First-principles data

Compound  Space group  Method  Remark  Result
Ag2BiAsTe4  P2/m  r2SCAN+rVV10  -  occupation n_4d per Ag atom 9.9; Ag 4d-band center vs. E_F (occupied states) -4.31 eV; occupation n_6s per Bi atom 2.0; Bi 6s-band center vs. E_F (occupied states) -10.96 eV; occupation n_6p per Bi atom 2.6; Bi 6p-band center vs. E_F (occupied states) -3.97 eV
Mo2O3F  Cmcm  r2SCAN+U  metallic, and in good metals electrons carry most of the heat  B/G 2.84; v_l 6.99 km/s; transverse wave speed c_T 3.42 km/s; v_m 3.84 km/s; Debye temperature 496 K; theoretical minimum κ_L 1.4 W/m·K